According to r²SCAN+rVV10, NiMnTe4 in P2/m, no. 10 has a log moment slope with log volume of 0.62 and a hydrostatic bulk modulus of 40.8 GPa.

According to r2SCAN, TaMoFe4 in F-43m, no. 216 has a log moment slope with log volume of 1.15 and a hydrostatic bulk modulus of 202 GPa.

At the r2SCAN level, TiPtIn2 in Cmcm, no. 63 shows a log moment slope with log volume of 0.70 and a hydrostatic bulk modulus of 89.1 GPa.

According to r2SCAN, monoclinic cerium disulfide has a log moment slope with log volume of 0.12 and a hydrostatic bulk modulus of 71.1 GPa.